[HSE06] monoclinic ZrO2 (P21/c), Sc on Zr's site, charge +1, spin 1, about C1 symmetry, nucleus: O with 1 Sc at 2.16 Å and 2 Zr at 2.19 to 2.26 Å, with the most spin (remark: a lower, rearranged state exists): net p spin on the atom (in its PAW sphere) = 0.668 electrons
[HSE06] corundum (Al₂O₃), Zr-on-Al substitution complexed with the H interstitial, lowest formation energy configuration for each q (remark: the supercell may bias an open shell's anisotropy; not checked against measurements): lowest principal value of the elastic dipole (positive if it expands the crystal) (charge -1, Fermi level at the valence band top) = 12.1 eV, middle principal value of the elastic dipole (positive if it expands the crystal) (charge -1, Fermi level at the valence band top) = 32.0 eV, highest principal value of the elastic dipole (positive if it expands the crystal) (charge -1, Fermi level at the valence band top) = 33.3 eV
[HISS + transition-state theory with a kT/h prefactor] an O vacancy near the interface of amorphous SiO2 on β-Ga2O3(-201), 2.9 Å into the β-Ga2O3 from interface 1, total charge +2, reaction: H in the O vacancy + H on a nearby anion → the vacancy + H2 (remark: one path at one site in one model; not checked against measurements): log10 of the zero-point-corrected forward rate per second (at 125 °C) = 6.2, log10 of the zero-point-corrected forward rate per second (at 400 °C) = 9.2, log10 of the zero-point-corrected reverse rate per second (at 125 °C) = 7.4, log10 of the zero-point-corrected reverse rate per second (at 400 °C) = 9.9
[rev-vdW-DF2] H loss from Co(CH₂CHCH₂)(CO)₃* to give Co(CH₂CHCH)(CO)₃* and H* on the Si-terminated (111) facet of CoSi₂ already carrying 6.1 Co adatoms per nm², A = 1.49 nm² (remark: this method missed its lab check on clean surfaces' barriers; a bond is so stretched that an adsorbate may be little more than its pieces; further bonds break past the saddle): activation barrier from the adsorbed reactant = 1.29 eV
[HSE06-D3//r2SCAN+rVV10] SiMe3(NMe2) adsorbed on InP(100)-(2×2), ending in P dimers with one H each, undissociated, 0.72 molecules/nm² (remark: not checked against measurements): adsorption energy (negative if bound) = -0.84 eV
[HSE06 on r2SCAN geometries] InGaZnO₄ (amorphous, quench rate = 3 K/ps), O atom (bonded to 1 In, 1 Ga and 1 Zn; 2.91 Å from the defect) at an O vacancy holding one H (charge -1; as H on metal; the missing O was bonded to 1 In, 1 Ga and 1 Zn; nearest metals Zn at 1.7 Å, In at 2.0 Å, Ga at 2.6 Å, Ga at 3.4 Å and Ga at 3.6 Å) (remark: such values missed their lab check; a learned potential made the glass; metals trap two of the electrons, and in HSE06 such forms are almost never as stable as charge +1): quadrupole coupling C_Q of ¹⁷O = 5.49 MHz
[r2SCAN+rVV10] bare (110)-oriented tungsten surface, O atom (bonded to C and Al, and to W of the surface) of intact adsorbed AlMe2(OiPr), adsorption density 0.88 nm⁻² (remark: at best metastable, as a reacted form is lower): bond length O-C = 1.45 Å, bond length O-Al = 1.84 Å, bond length O-W (to the surface) = 2.08 Å, height above the adsorbate-free surface's top heavy atom = 2.2 Å
[r2SCAN+rVV10] hydroxylated α-cristobalite SiO₂(101) (single silanols, 4.9 OH/nm²), band of the Si-O stretch of OH bonded to Si (mixed with the motion of the slab's own bonds; 5 modes per cell) at the reacting site after the step O-HfCl3* + Me2NNH2 → O-HfCl2(NHNMe2)* + HCl (earlier: HfCl4 binds at O-H and loses Cl as HCl), simulation cell of 1.6 nm² (remark: such values missed their lab check in r2SCAN+rVV10; the product may have lower forms): harmonic wavenumber (intensity-weighted mean) = 963 cm-1, harmonic wavenumber with D in place of H = 937 cm-1
[rev-vdW-DF2] outward diffusion of F at the N-terminated ε-TaN(10-11) surface, 1.2 F atoms/nm², from its most stable site up to 2.15 Å deep to that on the surface (remark: not checked against measurements; metastable, as a structure with a displaced host atom lies lower; the saddle leads to a state with a displaced host atom; not the effective barrier, as the route passes a lower minimum that would trap the atom): energy of the saddle point relative to the starting site (without zero-point energy) = 0.81 eV
[DD-PBE0 on HSE06 geometries] bixbyite In2O3 (Ia-3), vanadium (V, which isn't a vacancy) on In's site, charge 0, spin 1, on the In site with 6 O at a mean 2.19 Å, about C2 symmetry, nucleus: In with 6 O at 2.12 to 2.25 Å, 3.82 Å from the atom with the most spin, mean of 2 alike (remark: rough, as it's sensitive to the k-mesh; the isotropic part lacks core polarization): isotropic ¹¹⁵In hyperfine coupling a = 3.25 MHz, axial ¹¹⁵In hyperfine coupling b (A∥ = a + 2b) = 0.35 MHz
[ωB97X-D3(BJ)] the gas-phase protolysis In(CH3O)F2 + CH3OH → In(CH3O)2F + HF: In-F distance (reacting bond in the first reactant) = 1.94 Å, In-F Mayer bond order (reacting bond in the first reactant) = 0.86, Hirshfeld charge on the In in the first reactant = 0.92 e, H-O distance (reacting bond in the second reactant) = 0.96 Å, H-O Mayer bond order (reacting bond in the second reactant) = 0.98
[r2SCAN+rVV10] amorphous Hf2Si2O5N2, reaction Hf-O + H2 → Hf-H + H-O of one molecule with one Hf-O bond, at one 2.11 Å bond picked for a low product, with the attacked Hf bonded to 4 O and 2 N, and the leaving O to 3 Hf at angles of 91° and 122° to the bond, in the product (remark: a learned potential made the glass; other bonds change too): Bader charge of the attacked Hf = 2.46 e, Bader charge of the leaving O = -1.33 e, Bader charge of the molecule's attacking H = -0.59 e, Bader charge of the transferred H = 0.68 e